Simulation summary

formula & space group & case & theory & remark & result \\
\hline
AlHF2 adsorbed on Al/Ni-terminated NiAl(110) & - & - & r2SCAN+rVV10//rev-vdW-DF2 & the same calculation in rev-vdW-DF2 missed its lab check & adsorption energy E_ads (negative = bound) -2.33 eV; formation energy E_f with respect to solid aluminum and gaseous HF and H2 -4.50 eV \\
monoclinic HfO2 & - & interstitial oxygen, net spin 1 μB at charge -1 and 0 μB at charge -2 & DD-r2SCAN & one charge is never the lowest (negative U) & mass-weighted displacement ΔQ between charge states -1 and -2 4.35 amu^½ Å; max. atomic displacement, -1/-2 0.35 angstrom \\
a free-standing (0001) film of 3 cation layers cut from wurtzite (P63mc) GaN & - & 2×2 cell, with 3 × (OH⁻ added on the positive face and H⁺ added on the negative face) per 35 Å² cell & LDA on r2SCAN+rVV10 geometries & not checked against measurements; rough, as the bare film leaves this phase & energy of reaction of the pristine film with H2O, per charge pair formed on its faces (negative if exothermic) -2.562 eV \\
the gas-phase reaction MoF2Cl3 → MoFCl3 + F & - & - & CCSD(T)//PBE0-D3(BJ) & - & enthalpy of bond dissociation at 298 K 335.4 kJ/mol \\
short-circuited metal-insulator-metal stack (metal: Pt(111), insulator: wurtzite AlN(0001)) & - & 8 cation planes thick, fcc Pt strained to fit the film, abrupt single-domain model & PBEsol in Quantum ESPRESSO on r2SCAN+rVV10 geometries & the same calculation in HSE06 missed its lab check; an electrode reconstructed & Φ_n (P pointing away from the interface) 2.96 eV; conduction-band offset from the electrode Fermi level (P toward the interface) 2.93 eV; φ_Bp at the interface where P points from the electrode into the film 1.24 eV; Schottky barrier for holes Φ_Bp (P toward the contact) 1.27 eV \\
gas-phase reaction Si(CH3)3(NHSi(CH3)3) + SiF(OH)(OSiH3)2 → Si(CH3)3(OSiF(OSiH3)2) + Si(CH3)3(NH2) & - & second reactant: a molecular model of a silanol beside a fluoride; surface modeled: silica & r2SCAN-D4//ωB97X-D3(BJ) & not checked against measurements & activation enthalpy ΔH‡ at 298 K for the singlet pathway from isolated reactants 47.4 kJ/mol \\
Cu adatom on monolayer 1H-MoS2 (free-standing, one S vacancy in the upper face) under 6% biaxial tension & - & where it lands from below & r2SCAN+rVV10 & - & Bader charge of Cu 0.57 e; Hirshfeld spin moment of Cu 0.02 μB; total magnetic moment 1 μB; closest Cu–S distance 2.25 angstrom; closest Cu–Mo distance 2.57 angstrom \\
W & Im-3m & H in an interstitial site at the coherent twin boundary with (112) twin plane & PBEsol on r2SCAN geometries & not checked against measurements & minimum segregation energy over the fault sites (E_seg < 0 when bound) -0.634 eV \\
wurtzite ZnO & P6_3mc & pair made of a fluorine dopant on an oxygen site and a zinc vacancy defect, charge -1, atom: O with 3 Zn at 1.88 to 1.89 Å, 2.1 Å from the defect & HSE06 ΔSCF on r2SCAN geometries & such values missed their lab check & binding-energy shift of the O 1s photoemission peak from its position in the defect-free material -1.56 eV \\
VN & P-6m2 & interstitial cobalt diffusion & r2SCAN meta-GGA & - & Bader charge on Co at the saddle point 0.25 e; μ(Co) at the transition state 0.3 μB; transition-state relaxation volume 17.6 Å^3; shortest Co–N separation in the transition-state geometry 1.68 angstrom; shortest Co–V separation in the transition-state geometry 1.83 angstrom \\
elementary step cyclo[C(CH2CH3)(SiCl3)CHCHCHCH]_ads → cyclo[C(CH2CH3)(SiCl2)CHCHCHCH]_ads + Cl_ads at the Si-terminated NiSi2(111) surface & - & - & harmonic transition-state theory on RPBE//rev-vdW-DF2 & the reactant is unbound in this method, so this means little & log10 k_f(200 °C) in s⁻¹ -1.3; log10 k_f(300 °C) in s⁻¹ 1.3; log10 k_f(400 °C) in s⁻¹ 3.1 \\
H_i in a melt-quenched a-InGaZnO4 model, dT/dt = -3 K/ps during the quench & - & charge -1, with H bonded to Ga at 1.70 Å, Zn at 1.87 Å, and 2.30 Å from the nearest O & r2SCAN meta-GGA & a learned potential made the glass; this method's wavenumbers just missed their lab check & highest harmonic vibrational frequency of H 1453 cm^-1; Bader charge of H -0.50 e \\